compound  symmetry  system  method  Allen–Dynes log-average phonon frequency (0.1 holes/atom, r2SCAN) [meV]
monoclinic HgAg2GeSe2S2  #5  carriers: holes, per-atom: 0.1  r2SCAN  6.6